## (0001)-oriented β-Si3N4 covered by NH2 and NH species at respective areal densities of 6.0 and 6.0 per nm², etch step (*N)2HfF2 + HF(g) + H2O(g) → (*N)HfF3 + *NH + H2O(g) (HF breaking the Hf-N back bond, with H2O as the proton's relay; once the site has reacted with 1 HF; Hf in place of the reacting Si atom; the site also has a dative bond to *NH; the site also has a dative bond to *NH2), computational cell spanning 1.50 nm² in the surface plane
RPBE//r²SCAN+rVV10 results
remark: not checked against measurements; other bonds change too
E(separated products) − E(separated reactants) at the best site found: -1.31 eV

## a-La2O3, reaction La-O + H2O → La-OH + H-O of one molecule with one La-O bond, for one 2.35 Å La–O linkage taken as typical, its attacked La having 6 bonds to O and its outgoing O bridging 4 La at 92°, 100° and 159° to the linkage
r²SCAN on r²SCAN+rVV10 geometries results
remark: the same calculation in r2SCAN+rVV10 missed its lab check on reaction energies; a learned potential made the glass; other bonds change too; the search is unsure in glasses with a metal; the molecule splits at another bond first; the attacked bond doesn't fully break
product-state energy with the free molecule plus empty glass as the zero of energy (negative = more stable): -1.49 eV